Calculated properties

clean (110) surface of tungsten, H2O adsorbed on a full inhibitor layer of aniline (bound by aniline → C6H6N* + ½ H2; 2.0 per nm²), 1.48 nm² cell; optB88-vdW//r2SCAN+rVV10 (remark: r2SCAN+rVV10 missed its lab check on layers' densities and losses; includes a rearrangement of the surface); adsorption energy of the intact molecule, negative when bound -0.76 eV
clean (0001) surface of ruthenium, methoxo(methyl)bis(methylcyclopentadienyl)hafnium adsorbed on a full inhibitor layer of pyridine (bound by pyridine → pyridine*; 2.5 per nm²), 1.57 nm² cell; rev-vdW-DF2//r2SCAN+rVV10 (remark: not checked against measurements); adsorption energy of the intact molecule, negative when bound -0.75 eV